First-principles data

Calculations on a surface Ga atom (bonded to 4 O, and to O of the adsorbate; 1.9 Å below the adsorbate-free surface's top heavy atom) beside the adsorbed product of the step OH* + MeSO3H → O3SMe* + H2O on OH-terminated β-Ga2O3(010) with 5.8 terminal and 5.8 bridging hydroxyls per nm² (adsorbed at a surface density of 0.73 × 10¹⁴ per cm²) with r2SCAN+rVV10 (remark: the product may have lower forms) yield a shortest Ga–O bond length of 1.86 Å, a longest Ga–O bond of 2.02 Å and a r(Ga_surf–O_ads) of 1.93 Å.